DFT-PBEsol predicts that CaHf5TiTaCo7Sb8 (R3m) has a shear modulus of 72 GPa and a Young's modulus of 181 GPa.